DFT results

Calculations on a tin dopant on a thallium site in Ag1 F6 Na2 Tl1 [No. 146] (sublattice concentration 1/4) with r²SCAN yield a substitution energy of -2.53 eV.

With r2SCAN+rVV10, we obtain for Se substituting for O (site 3 of 5) in B-type Sc2O3 [C2/m] (1 in 27) a substitution energy of 5.77 eV.

With PET-OMat-S (machine-learned potential), we obtain for a zirconium dopant on a niobium site in Fe1 Nb1 Ni2 [No. 139] (sublattice concentration 1/9) a substitution energy of -0.34 eV.

Calculations on a lithium dopant on a platinum site in L1₁-ordered PtCu (sublattice concentration 1/16) with GGA-PBEsol yield a substitution energy of -0.05 eV.